HSE06 hybrid DFT gives double perovskite La2CrFeO6 (space group No. 148) a largest spin moment on one atom of 4.168 μB.